{"compound": "(112) TiAl3-type VPt3 surface", "method": "DFT-r2SCAN", "surface energy [J/m2]": 1.9}
{"compound": "Nb", "space_group": "Im-3m", "system": "(310) surface", "method": "DFT-r2SCAN", "surface energy [J/m2]": 2.4, "measured": "Nb (Im-3m): mean surface energy 2.21 J/m² (at melting point, in vacuum, zero creep)"}
{"compound": "(110) PaRu2OsB surface", "space_group": "P4/mmm", "method": "DFT-r2SCAN", "surface energy [J/m2]": 2.7}
{"compound": "(001) CeIr2B2C surface", "space_group": "I4/mmm", "method": "DFT-r2SCAN", "surface energy [J/m2]": 1.9}
{"compound": "(111) Ag3Al surface", "space_group": "Pm-3m", "method": "DFT-r2SCAN", "surface energy [J/m2]": 0.9}
{"compound": "(10-10) ZrNbP surface", "space_group": "P6_3mc", "method": "DFT-r2SCAN", "surface energy [J/m2]": 1.9}
{"compound": "NbMoB", "space_group": "Cmcm", "system": "(150) surface", "method": "DFT-r2SCAN", "surface energy [J/m2]": 3.2}
{"compound": "(110) LuNbOs2 surface", "space_group": "Fm-3m", "method": "DFT-r2SCAN", "surface energy [J/m2]": 2.4}
{"compound": "(10-14) TiNbC2 surface", "space_group": "R-3m", "method": "DFT-r2SCAN", "surface energy [J/m2]": 1.6}
{"compound": "(10-11) MgPd2Al2 surface", "space_group": "P-3m1", "method": "DFT-r2SCAN", "surface energy [J/m2]": 1.4}
{"compound": "(001) NbNiIr surface", "space_group": "Imm2", "system": "spin-paired calculation", "method": "DFT-r2SCAN", "surface energy [J/m2]": 2.6}
{"compound": "(110) chalcopyrite copper indium telluride surface", "method": "DFT-r2SCAN", "surface energy [J/m2]": 0.3}
{"compound": "(001) NbMo2Al surface", "space_group": "P4_2/mmc", "method": "DFT-r2SCAN", "surface energy [J/m2]": 2.7}
{"compound": "Y3Al", "space_group": "Pm-3m", "system": "(110) surface", "method": "DFT-r2SCAN", "surface energy [J/m2]": 1.1}
{"compound": "(211) L12 LaTl3 surface", "space_group": "Pm-3m", "method": "DFT-r2SCAN", "surface energy [J/m2]": 0.7}
{"compound": "(112) CeRu2B2C surface", "space_group": "I4/mmm", "method": "DFT-r2SCAN", "surface energy [J/m2]": 1.6}
{"compound": "(100) perovskite-type LuRh3B surface", "method": "DFT-r2SCAN", "surface energy [J/m2]": 2.2}
{"compound": "(211) tetragonal dimolybdenum boride surface", "method": "DFT-r2SCAN", "surface energy [J/m2]": 3.1}